Calculations on Ga incorporated on the Mo sublattice in A15 Mo3Al in Pm-3n (1 of 24 replaced) with DFT (r2SCAN) yield a unit-cell parameter a of 4.949 angstrom, a doped-site bond distance d_avg, averaged over the 14 nearest neighbours of 2.882 angstrom and a change in average atomic volume of 0.178 %.

With DFT (r2SCAN), we obtain for Sn3Si2CGe4 in C2 (remark: doubtful) a conduction-band effective mass of 0.24 mₑ.

With DFT (LDA), we obtain for a two-dimensional (2D) nanosheet of CaCdI4 in C2/m (2 layers thick) an E_vac − E_VBM of 6.75 eV.

Calculations on a neutral N-site vacancy (site 2 of 4) in ZrTi2N3 in P-3m1 (supercell of 48 atoms) with DFT (r2SCAN) yield a density of states within about 0.4 eV of the Fermi energy of 0.385 states/eV per atom.